monoclinic ordered SnS₀.₅Se₀.₅ [P2₁/c, No. 14] by revPBE+SOC (remark: doubtful: it includes the strain energy of another functional's geometry) -> ΔE relative to the Pmn21 configuration -0.999 meV/atom